First-principles data

| Crystal | System | Theory | Remark | Result |
|---|---|---|---|---|
| amorphous Si₃N₄ with 4.3 NH₂ and 4.3 NH per 100 Å² of surface | reaction [C5H9O2]* + HfCl4 → Cl* + [C5H9O2]HfCl3 at a full inhibitor layer of pivalic acid (bound by tBuCOOH + NH2* → C5H9O2* + NH3; 3.4 per nm²), 1.16 nm² slab cell, gas phase at 10 Pa | transition-state theory on optB88-vdW//r2SCAN+rVV10 | not checked against measurements; from a constrained structure, not a true saddle; its edge-sharing tetrahedra may be unusually reactive; one patch of a glass that a learned potential made; the final products' energy is unknown; the slab has a lower form; with estimated vibrations | log10(r_net / s⁻¹) per site at 150 °C, competing reactions neglected -40.9; log10(r_net / s⁻¹) per site at 250 °C, competing reactions neglected -33.4; log10(r_net / s⁻¹) per site at 350 °C, competing reactions neglected -28.3 |
| bare ruthenium(0001) | reaction [C2H5S]* + HfCl4 → Cl* + [C2H5S]HfCl3 at a full inhibitor layer of diethyl disulfide (bound by Et2S2 → 2 C2H5S*; 2.5 per nm²), 1.57 nm² slab cell, gas phase at 10 Pa | transition-state theory on r2SCAN+rVV10 | not checked against measurements; no saddle was found; the products lie above the transition state; with estimated vibrations | log10(r_net / s⁻¹) per site at 150 °C, competing reactions neglected -9.1; log10(r_net / s⁻¹) per site at 250 °C, competing reactions neglected -6.2; log10(r_net / s⁻¹) per site at 350 °C, competing reactions neglected -4.3 |
| unpassivated (010)-oriented NiSi (Pnma axes, with b the smallest lattice constant) | reaction Ru(tmm)(CO)3 → Ru(tmm)(CO)2* + CO* (Ru(tmm)(CO)3 = tricarbonyl(trimethylenemethane)ruthenium) at a full inhibitor layer of (dimethylamino)trimethylsilane (bound by SiMe3(NMe2) → SiC5H14N* + ½ H2; 0.9 per nm²), 1.13 nm² slab cell, gas phase at 10 Pa | transition-state theory on optB88-vdW//r2SCAN+rVV10 | not checked against measurements; the product can fall back, so it assumes a further step that takes 1 s; the slab has a lower form; with estimated vibrations | log10(r_net / s⁻¹) per site at 150 °C, competing reactions neglected 4.1; log10(r_net / s⁻¹) per site at 250 °C, competing reactions neglected 0.9; log10(r_net / s⁻¹) per site at 350 °C, competing reactions neglected -1.8 |
| amorphous SiO2 with 4.1 OH per nm² | reaction O-[C4H12NSi]* + Mo(NtBu)2(NMe2)2 → O-Mo(NtBu)2(NMe2)* + [C4H12NSi]NMe2 (Mo(NtBu)2(NMe2)2 = bis(tert-butylimido)bis(dimethylamido)molybdenum) at a full inhibitor layer of bis(dimethylamino)dimethylsilane (bound by SiMe2(NMe2)2 + H* → SiC4H12N* + C2H7N; 2.1 per nm²), less one molecule per cell,, 1.45 nm² cell, gas at 10 Pa | transition-state theory on optB88-vdW//r2SCAN+rVV10 | not checked against measurements; one patch of a glass that a learned potential made; the reference layer relaxed to a lower form; the slab has a lower form; with estimated vibrations | log10(r_net / s⁻¹) per site at 150 °C, competing reactions neglected -13.7; log10(r_net / s⁻¹) per site at 250 °C, competing reactions neglected -12.6; log10(r_net / s⁻¹) per site at 350 °C, competing reactions neglected -11.9 |
| a-HfO₂ with a surface OH coverage of 6.7 per nm² | reaction O-H* + HfCp(NMe2)3 → O-Hf(C5H5)(NMe2)2* + HNMe2 (HfCp(NMe2)3 = (cyclopentadienyl)tris(dimethylamido)hafnium) at a full inhibitor layer of acetylacetone (enol) (bound by Hacac + OH* → C5H7O2* + H2O; 3.3 per nm²), less one molecule per cell,, 1.19 nm² slab cell, gas phase at 10 Pa | transition-state theory on optB88-vdW//r2SCAN+rVV10 | not checked against measurements; a surface atom is drawn up, over an unknown barrier; an unconfirmed saddle; one patch of a glass that a learned potential made; with estimated vibrations | log10(r_net / s⁻¹) per site at 150 °C, competing reactions neglected -10.1; log10(r_net / s⁻¹) per site at 250 °C, competing reactions neglected -9.1; log10(r_net / s⁻¹) per site at 350 °C, competing reactions neglected -8.4 |
| bare tungsten(110) | reaction SiH2(NEt2)2 → SiH(NEt2)2* + H* (SiH2(NEt2)2 = bis(diethylamino)silane) at a full inhibitor layer of butanethiol (bound by BuSH → C4H9* + S* + ½ H2; 2.7 per nm²), less one molecule per cell,, 1.48 nm² slab cell, gas phase at 10 Pa | transition-state theory on r2SCAN+rVV10 | not checked against measurements; an unconfirmed saddle; assumes that the H is carried off; with estimated vibrations | log10(r_net / s⁻¹) per site at 150 °C, competing reactions neglected 4.3; log10(r_net / s⁻¹) per site at 250 °C, competing reactions neglected 4.2; log10(r_net / s⁻¹) per site at 350 °C, competing reactions neglected 4.2 |
| bare copper(111) | reaction AcOH → OAc* + H* (by O-H scission; AcOH = acetic acid), 0.88 nm² slab cell, gas phase at 10 Pa | transition-state theory on rev-vdW-DF2//r2SCAN+rVV10 | this method missed its lab check on sticking probabilities; assumes that the H is carried off | log10(r_net / s⁻¹) per site at 150 °C, competing reactions neglected -0.2; log10(r_net / s⁻¹) per site at 250 °C, competing reactions neglected 0.0; log10(r_net / s⁻¹) per site at 350 °C, competing reactions neglected 0.2; log10(r_net / s⁻¹) per site at 450 °C, competing reactions neglected 0.4 |
| a-Al₂O₃ with a surface OH coverage of 7.2 per nm² | reaction APTES → C9H22NO3Si* + H* (by N-H scission; APTES = (3-aminopropyl)triethoxysilane), 1.11 nm² slab cell, gas phase at 10 Pa | transition-state theory on optB88-vdW//r2SCAN+rVV10 | r2SCAN+rVV10 missed its lab check on sticking probabilities; crowded by its periodic images; one patch of a glass that a learned potential made; the product can fall back, so it assumes a further step that takes 1 s; the slab has a lower form; with estimated vibrations | log10(r_net / s⁻¹) per site at 150 °C, competing reactions neglected -14.5; log10(r_net / s⁻¹) per site at 250 °C, competing reactions neglected -12.0; log10(r_net / s⁻¹) per site at 350 °C, competing reactions neglected -10.2; log10(r_net / s⁻¹) per site at 450 °C, competing reactions neglected -9.8 |
| bare Mo(110) | reaction BuSH → C4H9S* + H* (BuSH = butanethiol), 1.12 nm² cell, gas at 10 Pa | transition-state theory on r2SCAN+rVV10 | this method missed its lab check on sticking probabilities; with estimated vibrations | log10(r_net / s⁻¹) per site at 150 °C, competing reactions neglected 4.4; log10(r_net / s⁻¹) per site at 250 °C, competing reactions neglected 4.4; log10(r_net / s⁻¹) per site at 350 °C, competing reactions neglected 4.3; log10(r_net / s⁻¹) per site at 450 °C, competing reactions neglected 4.3 |
| a-TiO₂ with a surface OH coverage of 4.1 per nm² | reaction O-H* + Hf(NMe2)4 → O-Hf(NMe2)3* + HNMe2 (Hf(NMe2)4 = tetrakis(dimethylamido)hafnium) at a full inhibitor layer of acetylacetone (enol) (bound by Hacac + OH* → C5H7O2* + H2O; 2.0 per nm²), 1.46 nm² slab cell, gas phase at 10 Pa | transition-state theory on HSE06-D3(BJ)//r2SCAN+rVV10 | not checked against measurements; one patch of a glass that a learned potential made; with estimated vibrations | log10(r_net / s⁻¹) per site at 150 °C, competing reactions neglected -2.3; log10(r_net / s⁻¹) per site at 250 °C, competing reactions neglected -3.2; log10(r_net / s⁻¹) per site at 350 °C, competing reactions neglected -3.8 |
| bare iridium(111) | reaction MoO2Cl2 → MoO2Cl* + Cl*, 1.02 nm² slab cell, gas phase at 10 Pa | transition-state theory on rev-vdW-DF2//r2SCAN+rVV10 | this method missed its lab check on sticking probabilities; a higher saddle may lie on the way; the adsorbed molecule has a nearly broken bond; the product can fall back, so it assumes a further step that takes 1 s | log10(r_net / s⁻¹) per site at 150 °C, competing reactions neglected 2.9; log10(r_net / s⁻¹) per site at 250 °C, competing reactions neglected 2.4; log10(r_net / s⁻¹) per site at 350 °C, competing reactions neglected 1.7; log10(r_net / s⁻¹) per site at 450 °C, competing reactions neglected -0.2 |
| bare cobalt(0001) | reaction Hf(NMe2)4 → C8H23HfN4* + H* (by C-H scission; Hf(NMe2)4 = tetrakis(dimethylamido)hafnium) at a full inhibitor layer of ethanol (bound by EtOH → C2H5O* + ½ H2; 5.4 per nm²), less one molecule per cell,, 1.47 nm² slab cell, gas phase at 10 Pa | transition-state theory on rev-vdW-DF2//r2SCAN+rVV10 | not checked against measurements; assumes that the H is carried off; the reference layer relaxed to a lower form; with estimated vibrations | log10(r_net / s⁻¹) per site at 150 °C, competing reactions neglected -15.7; log10(r_net / s⁻¹) per site at 250 °C, competing reactions neglected -13.7; log10(r_net / s⁻¹) per site at 350 °C, competing reactions neglected -12.3 |
| bare C54 TiSi₂(001) surface | reaction Hf(NMe2)4 → Hf(NMe2)3* + NMe2* (Hf(NMe2)4 = tetrakis(dimethylamido)hafnium) at a full inhibitor layer of butanethiol (bound by BuSH → C4H9S* + H*; 5.1 per nm²), 1.57 nm² slab cell, gas phase at 10 Pa | transition-state theory on rev-vdW-DF2//r2SCAN+rVV10 | not checked against measurements; a surface atom is drawn up, over an unknown barrier; from a constrained structure, not a true saddle; includes a rearrangement of the surface; other bonds change too; the final products' energy is unknown; the inhibitors move aside, over an unknown barrier; the slab has a lower form; with estimated vibrations | log10(r_net / s⁻¹) per site at 150 °C, competing reactions neglected -46.8; log10(r_net / s⁻¹) per site at 250 °C, competing reactions neglected -39.3; log10(r_net / s⁻¹) per site at 350 °C, competing reactions neglected -34.1 |
| Cu₂O(100) with a bridging OH density of 5.6 nm⁻², as a model of the native oxide on Cu | reaction C4H9S* + H2O → BuSH + OH* at a full inhibitor layer of butanethiol (bound by BuSH + OH* → C4H9S* + H2O; 5.6 per nm²), 1.43 nm² slab cell, gas phase at 10 Pa | transition-state theory on rev-vdW-DF2//r2SCAN+rVV10 | r2SCAN+rVV10 missed its lab check on layers' densities and losses | log10(r_net / s⁻¹) per site at 150 °C, competing reactions neglected -21.2; log10(r_net / s⁻¹) per site at 250 °C, competing reactions neglected -17.0; log10(r_net / s⁻¹) per site at 350 °C, competing reactions neglected -14.1; log10(r_net / s⁻¹) per site at 450 °C, competing reactions neglected -11.9 |
| a-Ta₂O₅ with a surface OH coverage of 4.7 per nm² | reaction O-H* + Ru(EtCp)2 → O-Ru(EtCp)* + EtCpH (Ru(EtCp)2 = bis(ethylcyclopentadienyl)ruthenium) at a full inhibitor layer of butylphosphonic acid (bound by BuPO3H2 + OH* → PC4H10O3* + H2O; 4.7 per nm²), less one molecule per cell,, 1.27 nm² slab cell, gas phase at 10 Pa | transition-state theory on rev-vdW-DF2//r2SCAN+rVV10 | not checked against measurements; from a constrained structure, not a true saddle; one patch of a glass that a learned potential made; the reference layer relaxed to a lower form; the separated products may be too high; the slab has a lower form; with estimated vibrations | log10(r_net / s⁻¹) per site at 150 °C, competing reactions neglected -34.1; log10(r_net / s⁻¹) per site at 250 °C, competing reactions neglected -28.0; log10(r_net / s⁻¹) per site at 350 °C, competing reactions neglected -23.9 |